First-principles data

ZnCdMg2Se4 (I-42m, #121) by r²SCAN -> ΔH_f -1.13 eV atom⁻¹